First-principles data

Co3RuPd2(103) slab (space group P4/mmm); r2SCAN (remark: on (103), O next to Co, H to Co and Ru); r²SCAN co-adsorption energy of adjacent H2O fragments -1.22 eV
Ti3Ag2B4(0001) slab (space group P-3m1); r2SCAN (remark: on (0001), O next to Ag, H to Ag and Ti); r²SCAN co-adsorption energy of adjacent H2O fragments 0.57 eV